Calculated properties

| compound | theory | theoretical lowest direct bandgap [eV] | theoretical fundamental gap including spin–orbit effects [eV] | theoretical smallest same-k valence-to-conduction gap with SOC [eV] |
|---|---|---|---|---|
| wolframite-type indium tantalate | HSE06 | 5.51 | 5.32 | 5.50 |